Crystal & Symmetry & Case & Theory & Remark & ⁶⁹Ga isotropic hyperfine coupling [MHz] & Dipolar hyperfine coupling T(⁶⁹Ga) (A∥ = A_iso + 2T) [MHz] \\
\hline
zinc-blende gallium phosphide & - & Pt replacing Ga, charge +1, spin 1, about Cs symmetry, nucleus: Ga with 4 P at 2.35 to 2.38 Å, 3.9 Å from the atom with the most spin & DD-PBE0 on HSE06 geometries & the ground state is unsure; the isotropic part lacks core polarization & 33.9 & 3.81 \\
wurtzite GaN & P63mc & Al on Ga's site next to Mg on Ga's site, charge 0, spin 1/2, about C1 symmetry, nucleus: Ga with 4 N at 1.91 to 1.96 Å, 1.91 Å from the atom with the most spin, the lower in isotropic coupling's size of 2 such & HSE06 & may not be the lowest state of this charge; not fully relaxed; the cell is far too small for this state; the isotropic part lacks core polarization & -33.6 & 1.08 \\
beta-Ga2O3 & C2/m & Zn on Ga's site next to Zr on Ga's site, charge +1, spin 1/2, on the Ga site with 4 O at a mean 1.84 Å and the Ga site with 6 O at a mean 2.00 Å, about C1 symmetry, nucleus: Ga with 4 O at 1.83 to 1.87 Å, 3.19 Å from the atom with the most spin & HSE06 & the isotropic part lacks core polarization & -29.2 & 0.60 \\
HfZrO4 & Pc & Ga on Hf's site next to N on O's site, polar orthorhombic phase, Hf and Zr in alternate (001) planes, charge +3, spin 1/2, on the O site with 1 Hf and 2 Zr at a mean 2.11 Å, about C1 symmetry, nucleus: Ga with 4 O at 1.84 to 1.97 Å and 1 N at 1.93 Å, part of the defect, 1.93 Å from the atom with the most spin & DD-PBE0 on HSE06 geometries & the isotropic part lacks core polarization & 153 & 14.6 \\
zinc-blende gallium arsenide & - & O–Si complex (O_As–Si_Ga), charge +1, spin 1/2, about C1 symmetry, nucleus: Ga with 4 As at 2.45 to 2.47 Å, 4.09 Å from the atom with the most spin & DD-PBE0 on HSE06 geometries & this charge is never the stable one; the isotropic part lacks core polarization & 105 & 4.42 \\
IGZO (InGaZnO4) & #10 & Co replacing Ga, Ga and Zn ordered in rows, charge -1, spin 3/2, about Cs symmetry, nucleus: Ga with 5 O at 1.85 to 2.20 Å, 3.31 Å from the atom with the most spin, mean of 2 alike & r²SCAN on HSE06 geometries & the isotropic part lacks core polarization; in a test radical the isotropic part was over 25% off the all-electron value & 9.18 & 0.57 \\
alpha-alumina & #167 & Ga–vacancy complex (Ga_Al–Va_Al), charge 0, spin 3/2, about C1 symmetry, nucleus: Ga with 6 O at 1.87 to 2.06 Å, part of the defect, 2.03 Å from the atom with the most spin & PBEsol on HSE06 geometries & a state with opposed spins is lower; the ground state is unsure; the isotropic part lacks core polarization & -23.3 & 0.67 \\